DFT results

LiSr2AlGe2 [P-6m2, hexagonal] by r2SCAN → mean atomic volume 25 Å³/atom
NiAs-type FeSe by r2SCAN+rVV10 → maximum magnetic moment on an individual atom 3.27 μ_B, magnetic polarization J 0.00 T, magnitude of the spin polarization at the Fermi level 0.0 %, lowest energy among non-FM spin configurations, referenced to FM -181.9 meV per magnetic atom
Lu3O4Cl [R-3m] by r2SCAN → net magnetic moment μ 0.0 μB/atom
Li3MnFe2F12 [I41md] by HSE06 → mean atomic volume 11 Å³/atom
EuAl3 [Pm-3m] by r2SCAN → modulus of rigidity 61.9 GPa, Young's modulus 141 GPa
GdURu6C2 [Fm-3m, cubic] by r2SCAN → mass density 12.00 g/cm3, atomization energy per atom 6.46 eV atom⁻¹, N(EF) 0.66 per eV per atom
TiVCl4 [P2/c, monoclinic], transition: Néel by r2SCAN+U+rVV10 fit to orders → Curie-Weiss temperature from energy mapping -579 K
Ti5FeTe2 [I4/mcm, tetragonal] by PBE → net magnetic moment μ 0.0 μB/atom